First-principles data

Si3BN5 (space group P-6) / DFT (r2SCAN) / theoretical density 2.98 g/cc / cohesive energy 6.12 eV/atom